compound, space group, system, method, remark, result
rhombohedral CaNd2Pt2, R-3, -, r²SCAN, -, volume 26.0 Å³/atom
tetragonal K3BP2, P4/mbm, -, r²SCAN, -, energy of formation -0.51 eV/atom
cubic TaWMoRe, F-43m, -, r²SCAN, -, mean energy of a set of vacancies 2.23 eV
hexagonal Ti37S40, P-6m2, -, r²SCAN, the magnetic order is undecided, net moment 0.02 μB/atom
trigonal PbAs2O6, P-31m, "neutral oxygen vacancy, O-rich growth conditions", r²SCAN, -, defect formation energy 3.92 eV
Re3Co, R-3m, (0001) surface, r²SCAN, -, surface energy 2.79 J/m2
TlSrPb3V3O12, P-1, (-111) surface, r²SCAN, -, surface energy 0.35 J/m2
hexagonal MoTe2, -, -, optB86b-vdW, -, net moment 0.00 μB/atom
cubic NiP3, Im-3, compare: mixture, LDA against the same mixture, -, energy in LDA above the mixture of its competing phases -39 meV per atom
Pb4Ru4O13, F-43m, neutral O vacancy, r²SCAN, -, change of the net moment by a vacancy 0.00 μB
orthorhombic Sr2MnO3, Pnma, -, r2SCAN+U, -, shear modulus 45 GPa; Young's modulus 114 GPa
AcAgO2, R-3m, -, HSE, or more, "least vertical distance from the electrons' band to the next, near its edge, in HSE06 3 eV"
monoclinic Co8OsO4(SO4)7, Pm, -, HSE, -, energy of formation -1.45 eV/atom
LiCa2Mg2AlN4, P-1, -, r²SCAN, -, shear modulus 82 GPa; Young's modulus 197 GPa
trigonal Au2Al3Bi, P-3m1, -, r²SCAN, -, density 9.04 g/cm³; energy above competing phases 18 meV/atom; cohesive energy 3.68 eV/atom; states at Fermi level 0.32 per eV per atom
AlIrCl6, P2/c, -, "the study of doping limits (r2SCAN+rVV10, against HSE06's band edges)", -, p-type doping limit above the valence-band top -1.16 eV; n-type doping limit below the conduction-band bottom 0.72 eV